First-principles data

Y2Fe3Co4C3 [P6/mmm, no. 191] by DFT-PBE → formation enthalpy -0.09 eV atom⁻¹
ordered NbS1.25Se0.75 [P3m1, no. 156] by PBE+D3(BJ) → formation enthalpy -1.04 eV atom⁻¹
ordered PtS0.75Se1.25 [P3m1, no. 156], P3m1 ordered phase, 12% dissimilar pairs by optB88-vdW (remark: doubtful: it includes the strain energy of another functional's geometry) → formation enthalpy -0.40 eV atom⁻¹
ilmenite SnTiO3 by MACE-MPA-0 (machine-learned potential) → formation enthalpy -2.51 eV atom⁻¹